Calculations on GaAlS3 in Cmc21 with r2SCAN+rVV10 yield a maximum phonon wavenumber of 468 cm⁻¹, a zone-center wavenumber νLO of the highest longitudinal mode of 468 cm⁻¹, a mean vibrational frequency of 254 cm⁻¹, an equivalent Debye temperature for the first phonon frequency moment of 488 K, a widest gap in the phonon density of states of 0 cm⁻¹ and a zero-point vibrational energy (ZPVE) of 47.3 meV/atom. Calculations on Sr₂NdBiO₆ in P2₁/c with DFT (r2SCAN) yield a maximum phonon wavenumber of 644 cm⁻¹, a mean vibrational frequency of 272 cm⁻¹, an equivalent Debye temperature for the first phonon frequency moment of 522 K, a widest gap in the phonon density of states of 72 cm⁻¹, a zero-point vibrational energy (ZPVE) of 50.6 meV/atom and a mass-specific isochoric heat capacity at 298 K of 0.337 J/g·K. Calculations on Pd₂₀Te₇ in R3̄ with DFT (r2SCAN) yield a maximum phonon wavenumber of 190 cm⁻¹, a mean vibrational frequency of 109 cm⁻¹, an equivalent Debye temperature for the first phonon frequency moment of 210 K, a widest gap in the phonon density of states of 0 cm⁻¹, a zero-point vibrational energy (ZPVE) of 20.3 meV/atom and a mass-specific isochoric heat capacity at 298 K of 0.217 J/g·K. Calculations on CH₃NH₃AsO₂·H₂O in P2₁ with r2SCAN+rVV10 yield a maximum phonon wavenumber of 3385 cm⁻¹, a zone-center wavenumber νLO of the highest longitudinal mode of 3385 cm⁻¹, a mean vibrational frequency of 1174 cm⁻¹, an equivalent Debye temperature for the first phonon frequency moment of 2253 K, a widest gap in the phonon density of states of 1083 cm⁻¹ and a zero-point vibrational energy (ZPVE) of 218.4 meV/atom. Calculations on GdP in Fm-3m with DFT (r2SCAN) (remark: may be too low, without LO-TO splitting) yield a maximum phonon wavenumber of 307 cm⁻¹. Calculations on Cu₂BeSiS₄ in I4̄2m with DFT (r2SCAN) yield a maximum phonon wavenumber of 607 cm⁻¹, a zone-center wavenumber νLO of the highest longitudinal mode of 605 cm⁻¹, a mean vibrational frequency of 280 cm⁻¹, an equivalent Debye temperature for the first phonon frequency moment of 537 K, a widest gap in the phonon density of states of 59 cm⁻¹ and a zero-point vibrational energy (ZPVE) of 52.1 meV/atom. With r2SCAN+U, we obtain for dorallcharite (TlFe₃(SO₄)₂(OH)₆) a maximum phonon wavenumber of 3641 cm⁻¹, a zone-center wavenumber νLO of the highest longitudinal mode of 3641 cm⁻¹, a mean vibrational frequency of 717 cm⁻¹, an equivalent Debye temperature for the first phonon frequency moment of 1376 K, a widest gap in the phonon density of states of 2368 cm⁻¹ and a zero-point vibrational energy (ZPVE) of 133.4 meV/atom. With DFT (r2SCAN), we obtain for ZnCO3 in Pnma a maximum phonon wavenumber of 1584 cm⁻¹, a zone-center wavenumber νLO of the highest longitudinal mode of 1584 cm⁻¹, a mean vibrational frequency of 551 cm⁻¹, an equivalent Debye temperature for the first phonon frequency moment of 1058 K, a widest gap in the phonon density of states of 258 cm⁻¹ and a zero-point vibrational energy (ZPVE) of 102.5 meV/atom. With r2SCAN+rVV10, we obtain for Ag₂VSe₄ in P4̄2m a maximum phonon wavenumber of 371 cm⁻¹. Calculations on Sc2Mo3O12 in Pbcn with DFT (r2SCAN) yield a maximum phonon wavenumber of 1008 cm⁻¹, a zone-center wavenumber νLO of the highest longitudinal mode of 1008 cm⁻¹, a mean vibrational frequency of 385 cm⁻¹, an equivalent Debye temperature for the first phonon frequency moment of 738 K, a widest gap in the phonon density of states of 389 cm⁻¹ and a zero-point vibrational energy (ZPVE) of 71.5 meV/atom. Calculations on Ba₆Ga₅O in R3̄c with DFT (r2SCAN) yield a maximum phonon wavenumber of 221 cm⁻¹, a mean vibrational frequency of 102 cm⁻¹, an equivalent Debye temperature for the first phonon frequency moment of 196 K, a widest gap in the phonon density of states of 28 cm⁻¹, a zero-point vibrational energy (ZPVE) of 19.0 meV/atom and a mass-specific isochoric heat capacity at 298 K of 0.246 J/g·K. Calculations on LaAgOTe in P4/nmm with DFT (r2SCAN) yield a maximum phonon wavenumber of 498 cm⁻¹, a zone-center wavenumber νLO of the highest longitudinal mode of 498 cm⁻¹, a mean vibrational frequency of 160 cm⁻¹, an equivalent Debye temperature for the first phonon frequency moment of 306 K, a widest gap in the phonon density of states of 56 cm⁻¹ and a zero-point vibrational energy (ZPVE) of 29.7 meV/atom.